Computed values

Formula, Symmetry, Case, Method, Remark, Result
single Cr adatom on a free-standing pristine 1H-TaS2 monolayer, -, at the transition state for passing through, rev-vdW-DF2, -, structural deformation energy of the sheet 4.30 eV
amorphous-phase Ga2O3, -, "Ga atom (bonded to 5 O; 3.97 Å from the defect) at an O vacancy (charge 0; the missing O was bonded to 3 Ga; nearest metals Ga at 1.7 Å, Ga at 1.9 Å, Ga at 3.1 Å, Ga at 3.2 Å and Ga at 3.7 Å)", DFT (r2SCAN), such values missed their lab check; a learned potential made the glass; includes a lasting rearrangement of the glass, ⁷¹Ga quadrupolar coupling constant C_Q -20.2 MHz; asymmetry parameter of the nuclear quadrupole interaction 0.38
BN, F-43m, "H interstitial defect adjacent to a B vacancy (H_i–V_B), charge 0, C3v symmetry, local vibrational mode: the only one, mainly a stretch of N-H", DFT (r2SCAN), -, Δω_harm (H→D at the defect) -888.2 1/cm; H/D wavenumber ratio in the harmonic approximation on deuteration of the defect 1.369; Δω_harm (¹⁴N → ¹⁵N at an N site 1.02 Å from the defect H) -6.9 1/cm
beta-Si3N4, P63/m, "Os on Si's site, net spin 0 μB at charge 0 and 1 μB at charge -1", DD-r2SCAN, "the carrier changes its orbital on the way; from an extrapolated curve; such barriers missed their lab check, and real ones can be far lower", classical barrier for electron capture at charge state 0 (configuration-coordinate diagram) 1.40 eV
hydrolytic cleavage of the silicon–carbon bond in Si(CH2SiH3)2(OH)-CH2SiH3 (a molecular model for SiC or SiCO) by liquid water, -, "3 further explicit waters, in pure water, direct path with no adduct", ωB97M-V/C-PCM//B3LYP-D4, this method missed its lab check; the change with temperature is unreliable, "log₁₀(k_TST/s⁻¹) per bond (pure H₂O, 80 °C) -16.1; log₁₀(k_TST/s⁻¹) per bond (pure H₂O, 160 °C) -12.2"
a-Ga-Zn-O (cation ratio Ga:Zn = 5:1), -, "O atom (bonded to 2 Ga and 1 Zn; to 2 Ga and 2 Zn without the defect; 2.38 Å from the defect) at interstitial H (charge +1; as a hydroxyl; nearest metals Ga at 2.5 Å, Ga at 2.5 Å, Zn at 2.5 Å, Zn at 2.5 Å and Ga at 2.6 Å)", DFT (r2SCAN), "not checked against measurements; a learned potential made the glass; includes a lasting rearrangement of the glass; without the cell's charged background, about 0.2 eV higher per unit of positive charge; with the core hole its sign may differ", "O 1s BE shift (initial state only) vs. mean O BE of the defect-free film 0.26 eV; ΔEB(O 1s, initial state) with respect to the same site in the defect-free cell -0.04 eV"
gas-phase dissociation Hdmamp → CH3C(CH2)(CH3)OH + NMe2, -, parent molecule: 1-dimethylamino-2-methyl-2-propanol, B2GP-PLYP-D3(BJ)//ωB97X-D3(BJ), not checked against measurements, bond dissociation energy (BDE) at 0 K 3.29 eV
6R-CaGe2, R-3m, r2SCAN structure, r2SCAN + Boltzmann transport with a constant relaxation time, this method missed its lab check on Hall coefficients for a constant mean free path; the mean Hall coefficient's sign depends on the scattering that is assumed, "low-field Hall coefficient R0 for H ∥ a at T = 295 K 60.9 ×10⁻¹⁰ m³/C; low-field ordinary RH (295 K, H ∥ c) 16.3 ×10⁻¹⁰ m³/C; low-field ordinary Hall constant at 295 K, averaged over field directions (positive if hole-like) 46.0 ×10⁻¹⁰ m³/C"
the intrinsic stacking fault on (1 1 1) with displacement vector 1/6[1 1 -2] in fcc Au, -, -, DFT (PBEsol), not checked against measurements, stacking fault energy 0.033 J/m²
"ZrO2 (polar orthorhombic, No. 29) doped with Ga on 6.25% of cation sites and F on 3.12% of anion sites", -, "stress-free, one quasi-random Zr30Ga2O62F2 cell", r2SCAN+rVV10, not checked against measurements, K_VRH 196 GPa; Hill-averaged shear modulus 98 GPa
NaCl-type ScBi, -, r2SCAN structure, r2SCAN + Boltzmann transport with a constant mean free path, "not checked against measurements; without dispersion, so weakly bound layers or chains may lie too far apart", "orbital contribution to the transverse MR ratio (3-axis avg., B·λ = 100 T·nm) 1.3 %; orbital contribution to the transverse MR ratio (3-axis avg., B·λ = 1000 T·nm) 75 %; orbital LMR at B × MFP = 100 T nm (mean of three axes) 0.096 %; orbital LMR at B × MFP = 1000 T nm (mean of three axes) 1.7 %"
HfO2/SiO2/Si(001), -, O atom (bonded to 2 Si at 1.62 to 1.64 Å with an angle of 177°; 2.6 Å from the defect's centre; 0.2 Å into the Si from the Si/SiO2 interface at the channel's lower face) at an O vacancy (charge 0; 0.9 Å into the amorphous SiO2 from the Si/SiO2 interface at the channel's lower face) in a stack, r2SCAN ΔSCF on HSE06 geometries, atoms' shifts narrowly missed their lab check; one small model of the interface; includes this model's interface dipole, O 1s BE shift vs. the mean BE inside defect-free a-SiO2 on the channel's top surface -1.30 eV